Simulation summary

[HSE06] (BrOF₂)(AsF₆) (No. 33): theoretical least direct gap = 5.95 eV
[r²SCAN] TaMn₂Pt₉(113) (No. 123): work function = 5.2 eV
[r²SCAN] La₆TcO₁₂ (No. 148) (remark: the magnetic order is undecided): largest atomic moment = 0.56 μB, magnetisation = 0.04 T, lead of parallel spins over the best other order = 0.0 meV per magnetic atom
[r²SCAN] Cr₂TiSe₄ (No. 12): volume = 20 Å³ per atom
[HSE06] Ba₅As₂O₂ (No. 46): theoretical band gap = 1.7 eV
[r²SCAN] TiCu4Al (P3m1): theoretical band gap = 0.0 eV
[r²SCAN] LaRh₃B₂ (No. 191): shear modulus = 96.7 GPa, Young's modulus = 252 GPa
[r²SCAN] monoclinic zinc diphosphide(100): surface energy = 0.6 J/m²
[an optimally tuned hybrid (PBE-based, with a spin-orbit correction)] α-GeSe (Pnma): theoretical excess of the least direct gap over the band gap, by the optimally tuned hybrid = 0.05 eV
[r²SCAN] Mn5Co2 (C2/m), (111) surface: surface energy = 2.1 J/m²
[r2SCAN+rVV10] NaB₃S₅ (No. 33): volume = 19 Å³ per atom
[r²SCAN] YPtGa (Pnma): energy of formation = -1.2 eV per atom
[r²SCAN] ScHf₄TaGe₄ (No. 83): net moment = 0.1 μB per atom
[HSE06] scandium aluminate perovskite (No. 62): theoretical least direct gap = 6.74 eV
[AMSET (on r2SCAN's bands)] ErInO₃ (No. 185): mobility of electrons in the cell = 108.6 cm²/(V s), mobility of holes in the cell = 7.4 cm²/(V s)
[r2SCAN+rVV10] anti-K2NiF4-type Sr₄Sb₂O: volume = 30 Å³ per atom
[r²SCAN] ThCo₂Sn₂ (No. 129): volume = 20 Å³ per atom
[r²SCAN] SrCa₃Pt(130) (No. 65): surface energy = 0.5 J/m²
[the RPA on formation and cohesion (on r2SCAN's orbitals)] SrAl₂S₄ (strontium thioaluminate) (No. 66): cohesive energy by the RPA = 4.46 eV per atom, formation energy by the RPA = -1.76 eV per atom
[r²SCAN] B2 TiCo (Pm-3m), (111) surface: surface energy = 2.7 J/m²
[r2SCAN+U] V₂SiO₄ (No. 227): largest atomic moment = 2.14 μB, magnetisation = 0.00 T, lead of parallel spins over the best other order = -350 meV per magnetic atom
[r2SCAN+rVV10] Ba₃SiO₅ (tribarium silicate) (No. 140): energy of formation = -3.2 eV per atom
[HSE06] CoC₄H₂O₄·3H₂O (No. 2): theoretical least direct gap = 3.52 eV
[r²SCAN] Ac₂C₂Te (No. 15): density = 7.58 g/cm³, energy above competing phases = 13 meV/atom, cohesive energy = 5.82 eV/atom, states at Fermi level = 0.15 per eV per atom